DFT results

180° (010) wall between ferroelectric domains of Pca21 orthorhombic HfO2, tetragonal distortion pattern preserved, polar layers aligned, strain perpendicular to the polar axis of 0% along a and +3% along b by r2SCAN+rVV10 => ⟨d(Hf)⟩ in the domain interior 2.157 Å, average bond length of Hf at the domain wall 2.173 Å
180° (010) wall between ferroelectric domains of Pca21 orthorhombic Hf0.5Zr0.5O2, with the tetragonal pattern reversed and the polar layers in register, which is locally Pbca, cations ordered in planes that alternate along c, at +1% biaxial strain across the polar axis by r2SCAN+rVV10 => ⟨d(Hf)⟩ in the domain interior 2.154 Å, ⟨d(Zr)⟩ in the domain interior 2.169 Å, average bond length of Hf at the domain wall 2.151 Å, average bond length of Zr at the domain wall 2.167 Å, avg. Hf bond length, DW migration TS 2.198 Å, avg. Zr bond length, DW migration TS 2.207 Å